| Compound | Space group | Case | Functional | Remark | Result |
|---|---|---|---|---|---|
| AlN | - | substitutional Zn on the Al site complexed with the N vacancy, total magnetic moment 0 μB for q = 0 and 1 μB for q = -1 | hybrid DFT (HSE06) | - | ΔQ (0/-1) 1.86 amu^½ Å; max. atomic displacement, 0/-1 0.15 angstrom |
| GaP | - | substitutional Pd on the Ga site, total magnetic moment 3 μB for q = 0 and 2 μB for q = -1 | HISS | the spin is unsure | ΔQ (0/-1) 2.53 amu^½ Å; max. atomic displacement, 0/-1 0.13 angstrom |
| monoclinic HfO<sub>2</sub> | - | substitutional Sn on the Hf site complexed with substitutional Ta on the Hf site, total magnetic moment 1 μB for q = 0 and 0 μB for q = -1 | DD-r2SCAN | one charge is never the lowest (negative U) | ΔQ (0/-1) 2.00 amu^½ Å; max. atomic displacement, 0/-1 0.18 angstrom |
| diamond cubic Si | Fd-3m | As on Si's site next to Pt on Si's site, net spin 1 μB at charge 0 and 2 μB at charge -1 | DFT (r2SCAN) | the spin is unsure; one charge would lose its carrier to a band | ΔQ (0/-1) 1.44 amu^½ Å; max. atomic displacement, 0/-1 0.08 angstrom |
| beta-Si3N4 | P63/m | Al on Si's site next to a vacancy of N, on the N site with 3 Si neighbours at a mean 1.73 Å, net spin 1 μB at charge +1 and 0 μB at charge 0 | HISS | one charge is never the lowest (negative U) | ΔQ (+1/0) 3.18 amu^½ Å; max. atomic displacement, +1/0 0.41 angstrom |
| alpha-quartz SiO2 | P3221 | P on Si's site next to P on Si's site, net spin 1 μB at charge +1 and 0 μB at charge 0 | hybrid DFT (HSE06) | one charge is never the lowest (negative U) | ΔQ (+1/0) 4.46 amu^½ Å; max. atomic displacement, +1/0 0.65 angstrom |
| Cu2O | Pn-3m | N on O's site, net spin 1 μB at charge 0 and 0 μB at charge -1 | DD-r2SCAN | - | ΔQ (0/-1) 2.39 amu^½ Å; max. atomic displacement, 0/-1 0.09 angstrom |
| wurtzite GaN | P63mc | Sc on Ga's site next to interstitial F, net spin 1 μB at charge 0 and 0 μB at charge -1 | DFT (r2SCAN) | one charge is never the lowest (negative U) | ΔQ (0/-1) 5.12 amu^½ Å; max. atomic displacement, 0/-1 0.57 angstrom |
| 4H-SiC | - | substitutional P on the C site complexed with the C vacancy, hh configuration (hexagonal C site + hexagonal C site), total magnetic moment 1 μB for q = 0 and 0 μB for q = -1 | DFT (r2SCAN) | one charge is never the lowest (negative U) | ΔQ (0/-1) 2.64 amu^½ Å; max. atomic displacement, 0/-1 0.44 angstrom |
| Ge | - | Pd on a lattice site, total magnetic moment 0 μB for q = 0 and 1 μB for q = -1 | HISS | the spin is unsure | ΔQ (0/-1) 5.72 amu^½ Å; max. atomic displacement, 0/-1 0.21 angstrom |
| sapphire (Al<sub>2</sub>O<sub>3</sub>) | - | substitutional Be on the Al site, total magnetic moment 1 μB for q = 0 and 0 μB for q = -1 | hybrid DFT (HSE06) | - | ΔQ (0/-1) 1.54 amu^½ Å; max. atomic displacement, 0/-1 0.14 angstrom |
| MgO | - | substitutional Os on the Mg site, total magnetic moment 3 μB for q = +3 and 2 μB for q = +2 | DD-r2SCAN | - | ΔQ (+3/+2) 1.07 amu^½ Å; max. atomic displacement, +3/+2 0.09 angstrom |
| C | Fd-3m | Ag on C's site, net spin 2 μB at charge +1 and 3 μB at charge 0 | hybrid DFT (HSE06) | the spin is unsure | ΔQ (+1/0) 1.03 amu^½ Å; max. atomic displacement, +1/0 0.08 angstrom |
| ZnO | - | substitutional Ru on the Zn site, total magnetic moment 1 μB for q = +3 and 0 μB for q = +2 | DD-r2SCAN | - | ΔQ (+3/+2) 2.37 amu^½ Å; max. atomic displacement, +3/+2 0.16 angstrom |